Simulation summary

With HISS, we obtain for the O-site N dopant in amorphous InGaZnO (In/Ga/Zn = 5/1/6) (O site with original O–In bond lengths of 1.99, 2.19, 2.20 and 2.24 Å, EF at the CBM, referenced to ½N2 and ½O2) (remark: a learned potential made the glass; not checked against measurements, and a related check on crystals missed; a single hole may be bound too weakly; one site in one model) an E_f (q = 0) of 5.07 eV. With r2SCAN+rVV10//rev-vdW-DF2, we obtain for H adatom on the Mo(110) surface with an initial O areal density of 8.0 nm⁻² (1.12 nm² of surface per periodic cell) (remark: the same calculation in rev-vdW-DF2 missed its lab check on clean surfaces) an E_form (ref. H2(g)) of -0.54 eV and a change in adsorption energy relative to the clean surface (positive = weaker binding) of 0.28 eV. With RPBE//rev-vdW-DF2, we obtain for SiCl2N(CH3)2 adsorbate on NbSi2(10-12), Si-terminated (remark: the same calculation in rev-vdW-DF2 missed its lab check) a formation energy with respect to gaseous CH4, NH3, SiH4, HCl and H2 of 0.12 eV. With HSE06, we obtain for F interstitial defect in amorphous In2O3 (at a site where it rests at charge -1 as a fluoride ion, with F bonded to In at 2.24 Å, In at 2.40 Å, In at 2.41 Å, In at 2.58 Å, Fermi level at the conduction band minimum, against ½F2) (remark: a learned potential made the glass; not checked against measurements; one site in one model) an E_f (q = -1) of -3.30 eV.